First-principles data

- RbK3Au2Sb2 in Pm, neutral Au vacancy, 32-atom cell: SCAN+rVV10 calculated widest DOS gap near the Fermi level EF 0.866 eV, calculated HOMO-LUMO gap 0.000 eV
- VZn3Ga3 in R-3m: HISS+SOC density of states within about 0.4 eV of the Fermi energy 0.219 states/eV per atom
- Pd4As in P-42_1c, (001) surface plane, d_slab = 11.3 Å: r2SCAN+SOC vacuum work function 4.7 eV
- SrMgGe in Pnma, (001) surface plane, d_slab = 8.5 Å: r2SCAN γ_surf 0.7 J m-2